Calculated properties

crystal  method  remark  lowest hopping diffusion barrier [eV]
Ru monomer on Ta(110) with a quarter of the first-layer atoms replaced by Mo  RPBE  not checked against measurements; the added element's arrangement is assumed  0.777
single ruthenium adatom on a pseudomorphic tungsten monolayer on ruthenium (0001)  RPBE  not checked against measurements; the added element's arrangement is assumed  0.384
Ru monomer on Cu(111) with a quarter of the first-layer atoms replaced by Au  RPBE  not checked against measurements; the added element's arrangement is assumed  0.324
a single Ta adatom on Mo(110)  GGA-PBEsol  the same calculation in r2SCAN+rVV10 missed its lab check on barriers  0.534
single Ru adatom on 1.5% biaxially tensile-strained W(110)  GGA-PBEsol  not checked against measurements  0.866